| crystal | case | functional | remark | Bader charge of the reacting C atom at the transition state [e] | Bader charge of the reacting H atom at the transition state [e] | Bader charge of the reacting Cl atom at the transition state [e] |
|---|---|---|---|---|---|---|
| α-cristobalite SiO2 cut along the (101) plane and hydroxylated to 4.9 Q³ Si–OH groups per nm² | etch step (*O)3Si(CH3) + Cl(g) → (*O)3Si(CH2•) + HCl(g) (Cl• taking H), computational cell spanning 1.63 nm² in the surface plane | r2SCAN+rVV10 | charges from the smooth valence density | -0.81 | 0.27 | -0.36 |